First-principles data

formula & method & remark & adatom binding energy relative to the free atom (negative = bound) [eV] \\
\hline
Co/Co(0001), single adatom & r2SCAN+rVV10 & this method missed its lab check on metal adatoms & -3.978 \\
single Cu adatom on Al(1 ML, pseudomorphic)/Ru(0001) & RPBE & the same calculation in r2SCAN+rVV10 missed its lab check on metal adatoms; the added element's arrangement is assumed & -2.440 \\
Ru on Ir(111)-supported pseudomorphic bilayer Pt (one adatom) & r2SCAN+rVV10 & this method missed its lab check on metal adatoms; the added element's arrangement is assumed & -4.377 \\
single Ag atom adsorbed on Ta(110) & DFT-PBEsol & the same calculation in r2SCAN+rVV10 missed its lab check on metal adatoms & -3.372 \\
single Mn atom adsorbed on Si(111) with a monolayer of H (one atop each top-layer Si atom) & DFT-PBEsol & the same calculation in r2SCAN+rVV10 missed its lab check on metal adatoms; the adatom is metastable, as it's lower once it enters or rearranges the surface & -1.934 \\
isolated Au adatom on Cu(111) under 1.5% biaxial tensile strain & r2SCAN+rVV10 & this method missed its lab check on metal adatoms & -3.497 \\
single Ru adatom on the Mo(110) surface whose outermost layer is one-quarter Ta & r2SCAN+rVV10 & this method missed its lab check on metal adatoms; the added element's arrangement is assumed & -6.231 \\
single C atom adsorbed on W(100) & r2SCAN+rVV10 & not checked against measurements; the program warned about an electronic state; the slab's magnetism may be an artefact & -9.200 \\